DFT results

formula  system  functional  remark  QCC C_Q for Zn-67 [MHz]  η (EFG)
InGaZnO4 in the amorphous phase  Zn atom (with a share of the trapped electrons; neighbours O at 1.96, 1.98 and 2.18 Å; nearest metal In at 2.78 Å; 4.15 Å from the defect) at interstitial H (charge -1; as a hydroxyl; nearest metals Zn at 2.4 Å, Ga at 2.5 Å, Ga at 2.7 Å, Zn at 2.9 Å and Zn at 2.9 Å)  HSE06 on r2SCAN geometries  such values missed their lab check; a learned potential made the glass; it may ionize in a larger cell; metals trap two of the electrons, and in HSE06 such forms are almost never as stable as charge +1  24.2  0.45